Task: estimate the r2SCAN result for Ni₂SiZn₃ in Fd3̄m.
Answer: bulk modulus 153 GPa

Task: estimate the r2SCAN result for Au₂InY in P6₃/mmc.
Answer: bulk modulus 103 GPa

Q: What does r2SCAN give for Na2Eu2Ti3O10 in I4/mmm?
A: The bulk modulus is 130 GPa.

Q: What does r2SCAN+rVV10 give for La5GeBi4 in I4/m?
A: The bulk modulus is 54 GPa.

Q: What does r2SCAN give for InScZr₄ in Cmmm?
A: The bulk modulus is 83 GPa.

Q: What does r2SCAN give for Ca8In in I4/mmm?
A: The bulk modulus is 21 GPa.

Task: estimate the r2SCAN+rVV10 result for C₁₂H₁₀Cl₂NNaO₅ in P1̄.
Answer: bulk modulus 19 GPa

Q: What does r2SCAN give for CuAg3Zn4 in P4/mmm?
A: The bulk modulus is 113 GPa.

Task: estimate the r2SCAN result for Mo₂NiRu in P4/mmm.
Answer: bulk modulus 279 GPa

Task: estimate the r2SCAN result for CoLa₆Ru in R3̄.
Answer: bulk modulus 33 GPa

Q: What does r2SCAN give for AuCoNb in Cmcm?
A: The bulk modulus is 178 GPa.

Task: estimate the r2SCAN result for O₇Pr₄Se₃Si₂ in I4₁/amd.
Answer: bulk modulus 111 GPa

Q: What does r2SCAN+rVV10 give for Sc2BiSb in P63/mmc?
A: The bulk modulus is 69 GPa.

Task: estimate the r2SCAN result for G-phase Co₁₆Nb₆Si₇.
Answer: bulk modulus 229 GPa

Task: estimate the r2SCAN+rVV10 result for O₁₃Re₂S₂ in Pba2.
Answer: bulk modulus 23 GPa

Q: What does r2SCAN+rVV10 give for MoSSe in P3̄m1?
A: The bulk modulus is 51 GPa.

Q: What does r2SCAN give for Ni₂Se₂Tl in I4/mmm?
A: The bulk modulus is 48 GPa.

Q: What does r2SCAN+rVV10 give for Tl2CdSnS4 in I-42m?
A: The bulk modulus is 34 GPa.

Task: estimate the r2SCAN result for HfNbNiSi₂ in C2/m.
Answer: bulk modulus 193 GPa

Q: What does r2SCAN give for CuMgO₁₂P₄ in C2/c?
A: The bulk modulus is 67 GPa.

Q: What does r2SCAN give for GaRh₄TiZn₂ in P4/mmm?
A: The bulk modulus is 211 GPa.

Task: estimate the r2SCAN result for CaCu2O4 in I41/a.
Answer: bulk modulus 132 GPa

Task: estimate the r2SCAN result for Ni₂PtZn₃Zr₃ in P6̄2m.
Answer: bulk modulus 148 GPa

Task: estimate the r2SCAN+rVV10 result for CaSnS2 in P21/m.
Answer: bulk modulus 48 GPa